AgCuAl3 in P-3m1, (10-10) surface, 11.0 Å film by HSE06 => workfunction 4.5 eV
Al₅Cu (101) surface in P4/mmm, No. 123, 13.6 Å film by PBEsol => workfunction 4.0 eV
CaGe₂, film with its surfaces parallel to the (11-20) planes, about 10 Å thick, with Ba for the outermost Ca by AM05 => workfunction 1.9 eV
GaRhFeRu (110) surface in F-43m, No. 216, 8.4 Å film by PBEsol => workfunction 4.8 eV
InPt₂Ba (11-20) surface in R-3m, No. 166, 9.3 Å film by AM05 => workfunction 3.1 eV
PdNb₂ (101) surface in I4/mcm, No. 140, 4.0 Å film by PBEsol => workfunction 4.2 eV
Ni₅Mn (010) surface in Cmmm, No. 65, 10.5 Å film by LDA => workfunction 4.9 eV
Sn₂ZnPdSr, film with its surfaces parallel to the (100) planes, about 9 Å thick (on the ordered crystal's own axes), with Au for the outermost Pd by PBEsol => workfunction 4.0 eV
In₄BaSb₂ (010) surface in C2/m, No. 12, 7.6 Å film by r2SCAN => workfunction 3.7 eV
Fe3Pt2Ni in P4/mmm, (110) surface, 3.7 Å film by HISS => workfunction 4.7 eV
In₄Cu₂Au, film with its surfaces parallel to the (100) planes, about 11 Å thick (on the ordered crystal's own axes), with Sn for the outermost In by PBEsol => workfunction 4.4 eV
Ir₂BaBAs (100) surface in I4mm, No. 107, 6.0 Å film by PBEsol => workfunction 4.1 eV
ThCuPO in P4/nmm, (100) surface, 11.6 Å film by PBEsol => workfunction 3.4 eV
Pt4Ni3Sn in I4/mmm, (100) surface, 3.9 Å film by AM05 => workfunction 4.9 eV
SrCa2Au3 in P4/mmm, (110) surface, 12.9 Å film by MS1 => workfunction 2.7 eV
VMnAl2, (110) film, about 12 Å thick, with In for the outermost Al by PBEsol (remark: doubtful) => workfunction 4.4 eV
Cu₄BaAs₂ (10-10) surface in R-3m, No. 166, 4.8 Å film by HSE06 => workfunction 3.6 eV
CuNiRhTa (100) surface in I-4m2, No. 119, 7.6 Å film by LDA => workfunction 4.9 eV
Pd₂P (110) surface in Fm-3m, No. 225, 10.0 Å film by vdW-DF3-opt2 => workfunction 5.0 eV
SnAg₄Au₄ (110) surface in I4/mmm, No. 139, 18.9 Å film by HSE12s => workfunction 4.3 eV
Pt3Au in P4/mmm, (110) surface, 7.9 Å film by PBEsol => workfunction 5.7 eV
Sn₄AgSe₅ (110) surface in I4/m, No. 87, 19.6 Å film by HSE06 => workfunction 4.8 eV
Cu₄Ag₂Pt (11-20) surface in R3m, No. 160, 4.1 Å film by rev-vdW-DF2 => workfunction 4.8 eV
Co₃Rh₂Ru₂ (11-20) surface in R3m, No. 160, 3.9 Å film by PBEsol => workfunction 4.5 eV